DFT results

crystal & symmetry & system & method & remark & result \\
\hline
rhombohedral W$_{6}$Ti(11-20) slab & R-3, #148 & 5.9 Å thick & r²SCAN & - & electron work function 4.49 eV \\
rhombohedral tantalum disulfide (TaS$_{2}$) & R-3m, #166 & lead substituting for tantalum (Pb$_{Ta}$), 1 out of 8 & GAM & doubtful: it includes the strain energy of another functional's geometry & substitution energy 3.37 eV \\
MnCr2WO8 & Cmmm & neutral O vacancy (next to 2 Cr and 1 Mn), 24-atom cell, from the pure elements & r²SCAN & not the ground state & formation energy E$_{f}$ 3.62 eV \\
Y3Mn3S8 & R-3m & neutral Mn vacancy (4-fold site), 28-atom cell, from the pure elements & N12 & not the ground state; doubtful: it includes the strain energy of another functional's geometry & formation energy E$_{f}$ 0.99 eV \\
4H-Ge & P63/mmc & Ni substituting for Ge (site 2 of 2), 1 in 32 & HSE06 & - & calculated ε(lowest unoccupied) − ε(highest occupied) 0.000 eV \\
trigonal Ge$_{2}$BiInTe$_{5}$ & P3m1, #156 & neutral germanium on the indium site (Ge$_{In}$), simulation box of 36 atoms & LDA & - & DOS near E$_{F}$ (about ±0.4 eV) 0.276 states/eV per atom \\
tetragonal GaAg$_{2}$BO$_{4}$ & I-4, #82 & cadmium substituting for gallium (Cd$_{Ga}$), 1 out of 5 & PBEsol & - & cell spin magnetic moment 0.991 μB; largest local magnetic moment (spin contribution) 0.101 μB \\
Mo4Pt3Ag & Cmm2 & neutral N interstitial, 32-atom cell & PBEsol & - & DOS near E$_{F}$ (about ±0.4 eV) 0.647 states/eV per atom \\